DFT results

defect chalcopyrite zinc gallium selenide, gallium vacancy, Wyckoff position 2b at (0, 0, 0.5), most favourable chemical potential limit for the defect | r²SCAN with HSE06 band edges (remark: further charges may be stable) | ΔE_f(q = -3) with the Fermi energy at the VBM: 6.43 eV
tetragonal lanthanum niobate (LaNbO4) in I4_1/a, #88, neutral oxygen vacancy, O-rich growth conditions | DFT-r2SCAN | unrelaxed defect formation energy: 6.38 eV | total moment difference (final − initial): 0.0 μ_B
rhombohedral CaSnF6 in R-3, #148, fluorine vacancy | DD-RSH-CAM | charge-state transition level (0/1+) referenced to the VBM: 9.23 eV | charge-state transition level (0/1+) under the CBM: 4.00 eV | charge-state transition level (1-/0) referenced to the VBM: 9.96 eV | charge-state transition level (1-/0) under the CBM: 3.27 eV
tetragonal Ag2BeSiSe4 in I-4, #82, selenium-on-silicon antisite defect | DFT-HSE06 (remark: further charges may be stable) | charge-state transition level (0/1+) referenced to the VBM: 0.53 eV | charge-state transition level (0/1+) under the CBM: 1.92 eV | charge-state transition level (2-/0) referenced to the VBM: 1.61 eV | charge-state transition level (2-/0) under the CBM: 0.83 eV